DFT results

Q: What does HSE06 on r2SCAN geometries give for a Ga atom (bonded to 5 O; 2.54 Å from the defect) at interstitial H (charge -1; as a hydroxyl; nearest metals Ga at 2.0 Å, Ga at 2.5 Å, Ga at 2.5 Å, Ga at 3.1 Å and Ga at 3.7 Å) in amorphous Ga2O3 (remark: such values missed their lab check; a learned potential made the glass; metals trap two of the electrons, and in HSE06 such forms are almost never as stable as charge +1)?
A: The quadrupole coupling C_Q of ⁷¹Ga is 20.0 MHz.

Task: estimate the HSE06 on r2SCAN geometries result for a Ga atom (bonded to 4 O; 3.98 Å from the defect) at an O vacancy (charge +2; the missing O was bonded to 1 In, 1 Ga and 1 Zn; nearest metals In at 2.5 Å, Zn at 2.7 Å, Ga at 2.8 Å, Zn at 3.0 Å and In at 3.1 Å) in low-density amorphous InGaZnO₄ (5.24 g/cm³) (remark: such values missed their lab check; a learned potential made the glass).
Answer: quadrupole coupling C_Q of ⁷¹Ga -18.4 MHz

Task: estimate the LAK on r2SCAN geometries result for a Ga atom (bonded to 4 O; 3.02 Å from the defect) at interstitial H (charge +1; as a hydroxyl; nearest metals In at 2.4 Å, Ga at 2.5 Å, In at 2.6 Å, Ga at 3.0 Å and Ga at 3.4 Å) in amorphous In-Ga oxide (In:Ga = 1:5) (remark: such values missed their lab check; a learned potential made the glass).
Answer: quadrupole coupling C_Q of ⁷¹Ga 23.0 MHz

Task: estimate the r2SCAN with semicore states result for a Ga atom (bonded to 4 O at 1.82 to 1.99 Å) in a-In–Ga–Zn–O with cation ratio In:Ga:Zn = 1:3:2 (pristine, quenched model 5) (remark: such values missed their lab check; a learned potential made the glass).
Answer: quadrupole coupling C_Q of ⁷¹Ga 27.5 MHz

Task: estimate the HSE06 on r2SCAN geometries result for a Ga atom (bonded to 4 O at 1.81 to 1.94 Å) in a-In–Ga–Zn–O with cation ratio In:Ga:Zn = 3:1:2 (pristine, quenched model 6) (remark: such values missed their lab check; a learned potential made the glass).
Answer: quadrupole coupling C_Q of ⁷¹Ga 18.0 MHz

Q: What does LAK on r2SCAN geometries give for a Ga atom (bonded to 4 O at 1.81 to 1.92 Å) (the higher in coupling of 2 such) in a-In–Ga–Zn–O with cation ratio In:Ga:Zn = 1:3:6 (pristine, quenched model 4) (remark: such values missed their lab check; a learned potential made the glass; the sign means little, as η is near 1)?
A: The quadrupole coupling C_Q of ⁷¹Ga is 18.7 MHz.

Q: What does LAK on r2SCAN geometries give for a Ga atom (bonded to 4 O; 3.63 Å from the defect) at interstitial H (charge -1; as a hydroxyl; nearest metals Ga at 2.4 Å, Zn at 2.4 Å, Zn at 2.7 Å, Zn at 3.1 Å and Zn at 3.2 Å) in a-GaZnO (Ga:Zn = 1:1) (remark: such values missed their lab check; a learned potential made the glass; metals trap two of the electrons, and in HSE06 such forms are almost never as stable as charge +1; includes a lasting rearrangement of the glass)?
A: The quadrupole coupling C_Q of ⁷¹Ga is 16.2 MHz.

Task: estimate the LAK on r2SCAN geometries result for a Ga atom (bonded to 4 O at 1.82 to 1.91 Å) in a-GaZnO (Ga:Zn = 1:5) (pristine, quenched model 1) (remark: such values missed their lab check; a learned potential made the glass).
Answer: quadrupole coupling C_Q of ⁷¹Ga 17.7 MHz

Q: What does LAK on r2SCAN geometries give for a Ga atom (bonded to 4 O at 1.81 to 1.98 Å) in a-In–Ga–Zn–O with cation ratio In:Ga:Zn = 1:1:4 (pristine, quenched model 2) (remark: such values missed their lab check; a learned potential made the glass; the sign means little, as η is near 1)?
A: The quadrupole coupling C_Q of ⁷¹Ga is -23.7 MHz.

Task: estimate the r2SCAN with semicore states result for a Ga atom (bonded to 4 O at 1.81 to 1.85 Å) in a-In–Ga–Zn–O with cation ratio In:Ga:Zn = 1:1:2 (pristine, quenched model 4) (remark: such values missed their lab check; a learned potential made the glass).
Answer: quadrupole coupling C_Q of ⁷¹Ga -15.1 MHz

Task: estimate the r2SCAN result for a Ga atom (bonded to 5 O; 2.53 Å from the defect) at interstitial H (charge +1; as a hydroxyl; nearest metals Ga at 2.2 Å, Ga at 2.5 Å, Ga at 2.7 Å, In at 2.8 Å and Ga at 3.3 Å) in a-In–Ga–Zn–O with cation ratio In:Ga:Zn = 2:2:1 (remark: such values missed their lab check; a learned potential made the glass; the sign means little, as η is near 1).
Answer: quadrupole coupling C_Q of ⁷¹Ga 11.3 MHz and field-gradient asymmetry η 0.95

Task: estimate the LAK on r2SCAN geometries result for a Ga atom (bonded to 5 O; 4.00 Å from the defect) at an O vacancy (charge 0; the missing O was bonded to 2 In and 2 Zn; nearest metals In at 1.3 Å, In at 1.8 Å, Zn at 2.3 Å, Zn at 2.7 Å and Ga at 3.5 Å) in amorphous In-Ga-Zn oxide (In:Ga:Zn = 2:1:1) (remark: such values missed their lab check; a learned potential made the glass; includes a lasting rearrangement of the glass; the sign means little, as η is near 1).
Answer: quadrupole coupling C_Q of ⁷¹Ga -19.1 MHz